At the r2SCAN level, As on Ge's site next to Sb on Ge's site in diamond-cubic Ge (space group Fd-3m) (at the measured lattice, charge 0, atom: As with 5 Ge at 2.43 to 3.14 Å, part of the defect) shows a ground-state partial charge on arsenic from Bader analysis of -0.40 e.

According to r2SCAN, a complex of zinc at the gallium position and silicon at the gallium position in zincblende gallium(III) arsenide (space group F-43m) (charge 0, atom: As with 1 Si at 2.37 Å, 2 Ga at 2.47 Å and 1 Zn at 2.48 Å, 2.4 Å from the defect) has a ground-state partial charge on arsenic from Bader analysis of -0.76 e and a Bader charge difference Δq of As (defective minus pristine crystal) of -0.09 e.